Calculated properties

optB88-vdW//r²SCAN+rVV10 gives the reaction HfCl4 → HfCl3* + Cl* at a full inhibitor layer of imidazole (bound by imidazole + OH* → C3H3N2* + H2O; 3.3 per nm²) on amorphous HfO2 with 6.7 OH per nm² (1.19 nm² cell) (remark: not checked against measurements; from a constrained structure, not a true saddle; one patch of a glass that a learned potential made) a transition-state energy referenced to the reactants at infinite separation of -1.45 eV, an activation barrier relative to the adsorbed state of 0.75 eV and a change in transition-state energy on inhibition, inhibited minus uninhibited, most favourable site on each surface of 0.55 eV.
transition-state theory on r²SCAN+rVV10 predicts that the reaction [C6H6N]* + RuCpEt(CO)2 → Et* + [C6H6N]Ru(C5H5)(CO)2 (RuCpEt(CO)2 = dicarbonyl(cyclopentadienyl)(ethyl)ruthenium) at a full inhibitor layer of aniline (bound by aniline → C6H6N* + ½ H2; 4.5 per nm²) on clean (100) surface of TiN (1.78 nm² periodic slab, gas held at 10 Pa) (remark: not checked against measurements; from a constrained structure, not a true saddle; with estimated vibrations) has a log₁₀ of the Arrhenius prefactor for the surface reaction starting from the adsorbed state, in s⁻¹, at 250 °C of 12.0 and a log k (base 10, k in s⁻¹) for the surface reaction from the adsorbed state at 250 °C of -46.6.
transition-state theory on rev-vdW-DF2//r²SCAN+rVV10 gives tetrakis(dimethylamido)hafnium adsorbed on a full inhibitor layer of FC6H4NH2 (bound by FC6H4NH2 → C6H5NF* + ½ H2; 2.7 per nm²) on clean W(110) (surface cell area 1.48 nm²) (remark: not checked against measurements; with estimated vibrations) an Arrhenius activation energy for molecular desorption (250 °C) of 0.74 eV, a log10 of the rate coefficient for molecular desorption in s⁻¹ at 150 °C of 10.3 and a log10 of the rate coefficient for molecular desorption in s⁻¹ at 250 °C of 12.0.
r²SCAN+rVV10 gives the reaction TiBr4 → TiBr4* (between the inhibitors) at a full inhibitor layer of butanethiol (bound by BuSH → C4H9S* + ½ H2; 5.7 per nm²), less one molecule per cell, on clean Ru(0001) (surface cell area 1.57 nm²) (remark: not checked against measurements; the inhibitors move aside, over an unknown barrier; the top may be a constrained point on the way into the layer) a transition-state energy referenced to the reactants at infinite separation of 0.07 eV.
transition-state theory on rev-vdW-DF2//r²SCAN+rVV10 predicts that (ethylcyclopentadienyl)(pyrrolyl)ruthenium adsorbed on a full inhibitor layer of (dimethylamino)trimethylsilane (bound by SiMe3(NMe2) + H* → SiC3H9* + C2H7N; 2.8 per nm²) on amorphous SiO2 surface with an OH density of 4.1 nm⁻² (surface cell area 1.45 nm²) (remark: not checked against measurements; one patch of a glass that a learned potential made; the slab has a lower form; with estimated vibrations) has a log10 of the rate coefficient for molecular desorption in s⁻¹ at 150 °C of 12.9.